DFT results

Formula & Space group & Method & Volume [A^3/atom] \\
\hline
YHfSb & P4/nmm & PET-MAD-S 1.6 (machine-learned potential) & 25.1 \\